{"formula": "In-N bond breaking by HCl(aq) in InN modeled as an In(OH)2(H2O)-NH2 cluster", "case": "via initial addition of the incoming ligand to the metal, 1 M etchant as a preformed complex, 3 added explicit waters", "xc": "B3LYP-D4/C-PCM", "remark": "this method missed its lab check; the metal has fewer neighbors than in many solids, so may react far more easily than its film; the metal may hold too few waters; ωB97M-V's barriers on metals are below measured ones", "rise in G at 25 °C evaluated between the same two points as the ωB97M-V barrier [kJ mol⁻¹]": 47.7}
{"formula": "bilayer heterojunction with a MoS2 top layer and a polar CuInP2Se6 bottom layer", "case": "cells: 2×2 on 1×1, polar layer: strained to match, dipole toward MoS2, Cu side at the interface", "xc": "rev-vdW-DF2", "remark": "not checked against measurements", "layer-layer binding energy [meV/Å²]": 19.29, "vdW gap d_vdW (atomic plane to atomic plane) [Å]": 3.280, "vacuum-to-vacuum electrostatic potential step (top minus bottom) [V]": 0.210}
{"formula": "Ru(0001)-(1×1)-H with H in all fcc hollows", "case": "C atom (in C2H5O; bonded to 2 H, O and C) of reacted MeCHO (turned into C2H5O (with H from the slab, on Ru)), at a coverage of 0.99/nm²", "xc": "RPBE ΔSCF on r²SCAN+rVV10 geometries", "remark": "not checked against measurements; other products may be lower", "core-level C 1s binding-energy shift (relative to C bonded to H, O and C in gaseous MeCHO, after adding the adsorbate-free surface's work function) [eV]": -2.99}
{"formula": "Co(0001) + 4.8 I nm⁻² (terrace)", "case": "etch step *CoI + *I → CoI2(g) (the Co is an adatom, and takes I from the terrace), 0.84 nm² surface cell", "xc": "RPBE//r²SCAN+rVV10", "remark": "not checked against measurements; other bonds change too; the open-shell product is less sure", "desorption energy of the product molecule [eV]": 1.50, "energy cost of releasing the gaseous product from its lowest adsorbed form found [eV]": 1.59}
{"formula": "gaseous CoCp(CO)", "case": "name: carbonyl(cyclopentadienyl)cobalt", "xc": "ωB97M-V//ωB97X-D3(BJ)", "remark": "spin-contaminated", "weight of Co-centered 3d orbitals in the relaxed anion's excess-electron orbital [%]": 68, "weight of Co-centered 4s orbitals in the relaxed anion's excess-electron orbital [%]": 22, "weight of C-centered 2p orbitals in the relaxed anion's excess-electron orbital [%]": 4, "r_rms (added-electron orbital, anion at its optimized geometry) [Å]": 1.3}
{"formula": "amorphous TiO2 with 4.1 OH per nm²", "case": "tricarbonyl(trimethylenemethane)ruthenium adsorbed on a full inhibitor layer of (dimethylamino)trimethylsilane (bound by SiMe3(NMe2) + H* → SiC3H9* + C2H7N; 3.4 per nm²), less one molecule per cell,, 1.46 nm² cell", "xc": "ωB97M-V//r²SCAN+rVV10", "remark": "not checked against measurements; one patch of a glass that a learned potential made", "energy change on adsorption of the intact molecule (negative if bound) [eV]": -0.66}
{"formula": "HfN", "sg": "Fm-3m", "case": "randomly distributed Hf vacancies, Hf-site fraction 12%, overall site fraction 5.8/100", "xc": "DFT-PBEsol", "r.m.s. atomic displacement √⟨u²⟩ relative to the lattice sites [Å]": 0.14, "largest principal strain against the perfect crystal at equal volume (in any cell, uncertain by up to 2 points) [%]": 0.3}
{"formula": "the Ta adatom on Si/Ta-terminated CuAl2-type Ta2Si(101)", "case": "ideal cut, lowest-energy termination", "xc": "RPBE", "remark": "the same calculation in r2SCAN missed its lab check on pure metals' adatoms; its lowest form is Ta on Si's site plus Si adatom; a lower path may exist; this ideal face wouldn't be stable in equilibrium", "barrier height for migration crosswise to [-1-11] [eV]": 2.49, "effective diffusion barrier across [-1-11], formation energy plus migration barrier, stoichiometric crystal at 300 °C [eV]": 2.78, "hopping barrier across [-1-11] measured from the deepest metastable state on the hop path [eV]": 2.29}
{"formula": "SiC", "sg": "P6_3mc", "case": "C interstitial at the C-core 30° basal Shockley partial dislocation, 4H polytype, Burgers vector 1/3⟨1-100⟩, line along ⟨11-20⟩, glide plane (0001), core structure: glide set, with its core atoms paired along the line, one defect per 12.3 Å of line", "xc": "DFT-r2SCAN", "remark": "this method missed its lab check in Si; the core shifts or is rebuilt, so it depends on the defects' spacing", "Eb to the dislocation (q = 0, Eb > 0 attractive) [eV]": 4.77, "Eb to the dislocation (q = +2, Eb > 0 attractive) [eV]": 4.01, "Eb to the dislocation (q = +1, Eb > 0 attractive) [eV]": 4.57}
{"formula": "Si", "case": "Ag_i, in the lowest-energy configuration along its migration path", "xc": "DFT-HSE06", "remark": "the same calculation in r2SCAN missed its lab check", "isotropic elastic dipole in charge state +1 with the Fermi level at the VBM (positive for lattice expansion) [eV]": 8.8}
{"formula": "pair of neutral Nb atoms in vacuum", "case": "spin-polarized (unrestricted), lowest state found", "xc": "scalar-relativistic r²SCAN", "difference between the numbers of majority- and minority-spin electrons at 0.9 Å": 0.00, "difference between the numbers of majority- and minority-spin electrons at 1 Å": 0.00, "difference between the numbers of majority- and minority-spin electrons at 1.1 Å": 0.00, "difference between the numbers of majority- and minority-spin electrons at 1.2 Å": 0.00, "difference between the numbers of majority- and minority-spin electrons at 1.3 Å": 0.00, "difference between the numbers of majority- and minority-spin electrons at 1.4 Å": 0.00}
{"formula": "tetragonal BaTiO3", "sg": "P4mm", "case": "Ni on Ti's site", "xc": "r²SCAN with HSE06 band edges", "remark": "the perfect host is probably unstable at 0 K; a further charge may be stable; this method missed its lab check", "upper limit of the stable charge-state range [e]": 0.00, "minimum stable charge state [e]": -2}
{"formula": "Ca and Zr co-doped wurtzite GaN (12.5% and 12.5% of cation sites, respectively)", "case": "no applied stress, one quasirandom Ga36Ca6Zr6N48 supercell, single-domain homogeneous reversal by way of the h-BN-type structure", "xc": "HSE06 on r²SCAN+rVV10 geometries", "computed band-gap energy (at the transition state) [eV]": 2.31}
{"formula": "amorphous BN with sp² bonding", "case": "reaction B-N + HF → B-F + H-N of one molecule with one B-N bond, in the pre-reactive complex formed at one typical 1.46 Å bond, where the B to be attacked has 3 N neighbours in the host and the leaving N binds 3 B at 121° and 129° to that bond", "xc": "r²SCAN+rVV10", "remark": "the glass is a bond-switching model", "net Bader charge of the boron atom under attack [e]": 2.28, "QTAIM charge of the leaving N atom [e]": -2.26, "Bader charge q of the F from the incoming molecule [e]": -0.80, "net Bader charge on the transferring H [e]": 0.74}
{"formula": "gas-phase dissociation Ag(CNMe) → Ag + CNMe", "case": "CNMe: methyl isocyanide", "xc": "B2GP-PLYP-D3(BJ)//ωB97X-D3(BJ)", "remark": "not checked against measurements", "energy required to break the bond at T = 0 K [eV]": 0.29}
{"formula": "SrGa2H2", "sg": "P-3m1", "case": "geometry optimized at the r²SCAN level", "xc": "DFT-r2SCAN", "remark": "its Fermi surface is small, so slight doping could change this greatly", "G/A (ballistic) across (0001) [×10¹⁵ S/m²]": 0.0374, "G/A (ballistic) across (10-10) [×10¹⁵ S/m²]": 0.0440, "G/A (ballistic) across (11-20) [×10¹⁵ S/m²]": 0.0437, "G/A (ballistic) across (10-11) [×10¹⁵ S/m²]": 0.0415}